r2SCAN+U run on lithium iron aluminum oxide (Li₃FeAl₂O₆) (C2/m) finished: energy separation to the next valence band of the same spin = 0.00 eV
r2SCAN run on lanthanum copper fluoride (LaCuF₅) (C2/c) finished: energy separation to the next valence band of the same spin = 0.65 eV
r2SCAN+U run on francium thallium iron oxide (Fr₂TlFeO₄) (I4̄) finished: energy separation to the next valence band of the same spin = 0.02 eV
r2SCAN+U run on CdMn₂(P₂O₇)₂ (P1̄) finished: energy separation to the next valence band of the same spin = 0.07 eV
r2SCAN+U run on Fr2KMn2F7 (I4/mmm) finished: energy separation to the next valence band of the same spin = 0.00 eV
r2SCAN run on Li2PdNpO6 (R3) finished: energy separation to the next valence band of the same spin = 0.18 eV, energy separation between the spin-up and spin-down valence-band maxima = 0.26 eV
r2SCAN+U run on GaVO3 (Cmcm) finished: energy separation to the next valence band of the same spin = 0.05 eV
r2SCAN+U+rVV10 run on thallium iron gold chloride (TlFe₂AuCl₈) (P1̄) finished: energy separation to the next valence band of the same spin = 0.01 eV